First-principles data

compound & symmetry & method & remark & result \\
\hline
potassium tetrachloroaurate(III) (KAuCl4) & P2_1/c & DSH & doubtful & calculated largest E$_g$ near the Fermi energy 4.238 eV \\
ZrSi$_3$O$_8$ & Cmmm & PBE0 & - & calculated largest E$_g$ near the Fermi energy 5.505 eV; calculated ε(lowest unoccupied) − ε(highest occupied) 5.505 eV \\